Within GGA-PBEsol, wurtzite-type AlN with B substituting 8.33% of the cations in c-axis-oriented columns (relaxed lattice, Al44B4N48 simulation cell, single ferroelectric domain) (remark: the same calculation in r2SCAN+rVV10 missed its lab check) is found to have a piezoelectric charge constant d33 of 5.9 pm/V, a piezoelectric charge constant d31 of -2.4 pm/V, a piezoelectric charge constant d15 of -2.4 pm/V and an effective d33,f of a film clamped by its substrate, along c of 4.41 pm/V.

Within HSE06 hybrid DFT, orthorhombic WP2 (Cmc2_1) (geometry optimized at the r²SCAN level, axis convention a < c < b) is found to have a (ρ₀λ)_a, constant mean free path of 45.3 ×10⁻¹⁶ Ω m², a ρλ along the b axis at constant λ of 101 ×10⁻¹⁶ Ω m², a product of bulk resistivity and electron mean free path for current along c, with constant mean free path of 37.3 ×10⁻¹⁶ Ω m² and a constant-mean-free-path ρλ (harmonic mean over the three principal axes) of 51.0 ×10⁻¹⁶ Ω m².

Within r2SCAN+rVV10, near-interface V_O, amorphous HfO2 on 1L WSe2 (HfO2 (amorphous), 3.5 Å in from interface 2, site with hafnium coordination 4, μ_e at the valence band top of WSe2 (monolayer), energy referred to O2 molecules) (remark: one site in one model; not checked against measurements) is found to have a formation energy of the 0 charge state of 6.34 eV.

Hf0.5Zr0.5O2:Pb (3.12 cat%) in the monoclinic P21/c phase with compensating V_O on 1.56% of sites (zero pressure, one Zr16Hf15PbO63 SQS) was studied in r2SCAN+rVV10, where its Bader charge of Pb (average) equals 1.37 e, its Bader charge of Hf (average) equals 2.72 e, its Bader charge of Zr (average) equals 2.68 e and its Bader charge of O (average) equals -1.35 e.